DFT results

compound	system	functional	remark	Pt-Cl separation at the saddle point (bond formed in the reaction) [angstrom]	length of the shortest of 3 scissile Pt-Cl bonds in the transition-state geometry [angstrom]	length of the longest of 3 scissile Pt-Cl bonds in the transition-state geometry [angstrom]	lower bound on the imaginary frequency of the transition state [cm-1]
Pt(111) with 0.9 Cl per nm² on its terrace	etch step *Pt + *Cl → PtCl(g) (the Pt is an adatom, and takes Cl from the terrace), 1.07 nm² cell	r²SCAN+rVV10	its electronic state is in doubt; the saddle may be that of another motion	4.00	2.32	3.11	67